## hexagonal Gd2O3
RS-DDH results
calculated maximum gap around the Fermi energy: 5.619 eV
calculated gap between the highest occupied and lowest unoccupied levels: 5.619 eV
largest atomic spin magnetic moment: 6.913 μB
observed: Gd2O3 (Ia-3): band gap 5.3 eV (approximate)

## Ag4Al7 in #12
SevenNet-l3i5 (machine-learned potential) results
enthalpy of formation: -0.03 eV/atom

## Ti3Co4Cu in #166, platinum atom occupying a cobalt lattice site (next to 6 Co, 3 Cu and 5 Ti), 1/16 substitution
r²SCAN+rVV10 results
remark: doubtful: the cells may be in different spin or electronic states, so their differences needn't come from the stated change
substitution energy E_sub: -2.66 eV

## CuIn4 in #12, neutral vacancy on the copper sublattice, periodic cell with 30 atoms
r²SCAN+rVV10 results
density of electronic states g(E) within roughly 0.4 eV on either side of the Fermi level: 0.394 states/eV per atom

## Ca2Ti2SnO8 in #12
GGA-PBEsol results
cell volume per atom: 12.8 Å³/atom

## Li2FeBr4 in #65, chromium atom occupying an iron lattice site, 1/4 substitution
HISS results
remark: doubtful
calculated maximum gap around the Fermi energy: 3.752 eV
calculated gap between the highest occupied and lowest unoccupied levels: 3.752 eV

## NiCu5 in #12, (100) surface, film 15.0 angstroms in thickness
r²SCAN results
WF: 4.41 eV

## Cd2SnGeP4 in #82, (100) surface, film 5.8 angstroms in thickness
r²SCAN results
electron affinity: 3.87 eV

## InGa4P5 in #160, (11-20) surface, film 3.9 angstroms in thickness
GGA-PBEsol results
calculated minimum direct band gap: 1.954 eV

## CdZn2Se3 in #156, (11-20) surface, film 4.1 angstroms in thickness
LDA results
IP: 6.04 eV

## La2Pt4ZnGa3 in #115, neutral vacancy on the gallium sublattice (5-fold site), periodic cell with 30 atoms
HSE results
density of electronic states g(E) within roughly 0.4 eV on either side of the Fermi level: 0.525 states/eV per atom

## Cs3RbS2 in P-4m2, neutral Cs vacancy (site 3 of 3), 24-atom cell
DD-PBE0 results
calculated maximum gap around the Fermi energy: 2.922 eV
calculated gap between the highest occupied and lowest unoccupied levels: 0.671 eV
total spin moment per cell: 1 μB
largest atomic spin magnetic moment: 0.216 μB

## Ag2HgGeS3Te in #8, (010) surface, film 12.0 angstroms in thickness
PET-OMAD-S (machine-learned potential) results
E_surf: 0.29 J m-2

## Be4SiC3N8 in #5
SG4 results
cell volume per atom: 6.6 Å³/atom

## full-Heusler MnCo2Al
PBEsol+DMFT results
largest screened d-shell local moment in the paramagnetic phase: 3.235 μB
highest instantaneous on-site magnetic moment of the d electrons: 3.459 μB

## MgHfCuZn in #216
GGA-PBEsol results
compression modulus: 106 GPa

## SnSb2Te4 in #166, aluminum atom occupying a tin lattice site, 1/4 substitution
rev-vdW-DF2 results
substitution energy E_sub: 0.30 eV

## MoIr in #123, (110) surface, film 5.8 angstroms in thickness
GGA-PBEsol results
density of electronic states g(E) within roughly 0.2 eV on either side of the Fermi level: 1.183 states/eV per atom

## gamma-Mg2SiO4, platinum atom occupying a silicon lattice site, 1/8 substitution
r²SCAN results
total spin moment per cell: 2 μB
largest atomic spin magnetic moment: 0.965 μB

## Co3CuAl4 in #10, (110) surface, film 9.2 angstroms in thickness
r²SCAN+rVV10 results
density of electronic states g(E) within roughly 0.2 eV on either side of the Fermi level: 0.587 states/eV per atom

## SnSi4C in #8, neutral vacancy on the carbon sublattice (next to 4 Si), pure-element reservoirs, 36-atom supercell
r²SCAN results
E_f: 0.57 eV

## YNi4ZnSn2 in #166
r²SCAN results
enthalpy of formation: -0.31 eV/atom

## CrRu2 in #12, (001) surface, film 6.0 angstroms in thickness
BEEF-vdW results
density of electronic states g(E) within roughly 0.2 eV on either side of the Fermi level: 1.410 states/eV per atom
spin polarization P close to the Fermi level: -0.40 %
largest atomic spin magnetic moment: 1.953 μB

## Y3Al2 in #127, neutral vacancy on the yttrium sublattice (6-fold site), periodic cell with 30 atoms
r²SCAN results
average outward displacement of the defect's nearest neighbors: 0.023 Å
maximum host-atom displacement Δr_max: 0.151 Å